Computed values

| Crystal | Theory | Remark | Refractive index | Birefringence Δn |
|---|---|---|---|---|
| o-TbMnO3 | HSEsol | of the electrons alone, at long wavelengths | 2.21 | 0.0766 |